Computed values

Within rev-vdW-DF2, the reaction Al(CH3)2ClF* → Al(CH3)2Cl* + F* on Al/Ir-terminated IrAl(110) (remark: this method puts whole depositions too far uphill) is found to have an energy of reaction with all species adsorbed separately of 0.36 eV.
Within rev-vdW-DF2, the dissociation of adsorbed HCHO into adsorbed HCO and H on Rh(211) (remark: not checked against measurements) is found to have an energy of reaction with all species adsorbed separately of -0.45 eV.
Within rev-vdW-DF2, the reaction cyclo[C(C(C)(CH2))CHCHC(CO)CHCH]* → cyclo[C(CC)CHCHC(CO)CHCH]* + CH2* on Ru(10-11) (remark: not checked against measurements) is found to have an energy of reaction with all species adsorbed separately of 0.12 eV.
Within RPBE//rev-vdW-DF2, the reaction AlF3* → AlF2* + F* on Al/Rh-terminated RhAl(110) (remark: this method puts whole depositions too far uphill) is found to have an energy of reaction with all species adsorbed separately of 0.50 eV.
the reaction Ti(NH3)I2* → Ti(NH2)(HI)I* on N/Ti-terminated TiN(100) was studied in optB88-vdW//rev-vdW-DF2 (remark: this method puts whole depositions too far uphill), where its energy of reaction with all species adsorbed separately equals 1.13 eV.
Within HSE06-D3(BJ)//r2SCAN+rVV10, the reaction O-H* + O-AlEt2* → (O)2AlEt* + C2H6 (later ligand exchange; following O-H* + AlEt3 → O-AlEt2* + C2H6; the grafted Al is bonded to one O and one OH of the surface) on hydroxylated α-Al2O3(0001), with 15.3 bridging OH per nm² (1.37 nm² cell) (remark: not checked against measurements) is found to have a reaction energy ΔEr to the isolated products of -0.96 eV, a ΔEr to the adsorbed product state, prior to desorption of -1.27 eV and a ΔE_des of the gaseous product of 0.31 eV.
The reaction Mo(NMe2)4 → C8H23MoN4* + H* (by C-H scission; Mo(NMe2)4 = tetrakis(dimethylamido)molybdenum) at a full inhibitor layer of aniline (bound by aniline → C6H6N* + ½ H2; 2.6 per nm²) on clean Mo(110) (in-plane cell area 1.54 nm²) was studied in rev-vdW-DF2//r2SCAN+rVV10 (remark: not checked against measurements; other bonds change too; the inhibitors move aside, over an unknown barrier), where its ΔE_rxn (separated reactants → adsorbed products) equals 0.56 eV.
Within r2SCAN+rVV10//rev-vdW-DF2, IrF* → Ir* + F* on O-precovered Ir(211) (11.0 O/nm²) (slab cell with a surface area of 1.09 nm²) (remark: this method puts whole depositions too far uphill; the layer rearranges into a higher form than its reference, and a lower one may exist; an adsorbed state may be short-lived; the search may have missed a lower arrangement of the layer) is found to have an energy of reaction with all species adsorbed separately of 0.15 eV.
Within ωB97M-V//r2SCAN+rVV10, the reaction Mo(CO)6 → Mo(CO)5* + CO at a full inhibitor layer of trimethoxy(phenyl)silane (bound by SiPh(OMe)3 + H* → SiC8H11O2* + CH4O; 2.1 per nm²) on amorphous SiO2 film surface with an areal OH density of 4.1/nm² (in-plane cell area 1.45 nm²) (remark: not checked against measurements; one patch of a glass that a learned potential made; the slab has a lower form) is found to have a ΔE_rxn (separated reactants → adsorbed products) of 0.90 eV and a reaction energy from the separated reactants to the separated products of 0.38 eV.
Within r2SCAN+rVV10, the reaction H* + H* → H2(g) (recombinative desorption) at the two atoms of one dimer (Si-H and Si-H) on H-covered Si(001)-2×1, with one Ge atom in the nearest like top site that isn't bonded to the site (in-plane supercell area 2.36 nm²) (remark: not checked against measurements) is found to have a reaction energy ΔEr to the isolated products of 2.22 eV, a ΔEr to the adsorbed product state, prior to desorption of 2.18 eV and a ΔE_des of the gaseous product of 0.04 eV.
Within RPBE//rev-vdW-DF2, N(CH3)2* decomposition to CH3NCH2* + H* on the Si termination of C49-TiSi2(021) in the a < c < b cell setting (remark: not checked against measurements) is found to have an energy of reaction with all species adsorbed separately of 0.43 eV.
The reaction Ru(tmm)(CO)3 → Ru(tmm)(CO)2* + CO* (Ru(tmm)(CO)3 = tricarbonyl(trimethylenemethane)ruthenium) at a full inhibitor layer of 2,2,6,6-tetramethyl-3,5-heptanedione (enol) (bound by Hthd → C11H19O2* + ½ H2; 1.3 per nm²), less one molecule per cell, on clean Cu(111) (in-plane cell area 1.48 nm²) was studied in r2SCAN+rVV10 (remark: not checked against measurements; the inhibitors move aside, over an unknown barrier), where its ΔE_rxn (separated reactants → adsorbed products) equals -1.75 eV.
Within r2SCAN+rVV10//rev-vdW-DF2, CH3NCH* → CH3N* + CH* on Al/Ni-terminated NiAl(110) (remark: not checked against measurements) is found to have an energy of reaction with all species adsorbed separately of -0.17 eV.
the N(CH3)3 + O → CH3N(CH2)CH3 + OH reaction with all species adsorbed on W(110) was studied in rev-vdW-DF2 (remark: not checked against measurements), where its energy of reaction with all species adsorbed separately equals 0.44 eV.
Within optB88-vdW//rev-vdW-DF2, *AlFI → *AlI + *F on Al3Ta(110) (Al-terminated) (remark: this method puts whole depositions too far uphill; the surface itself rearranges) is found to have an energy of reaction with all species adsorbed separately of 0.54 eV.
Within r2SCAN+rVV10//rev-vdW-DF2, the reaction chain-C6* → 2 CCC* on Ni/Si-terminated NiSi(111) (chain-C6: a chain of bare carbon atoms) (remark: not checked against measurements; the surface itself rearranges) is found to have an energy of reaction with all species adsorbed separately of -0.77 eV.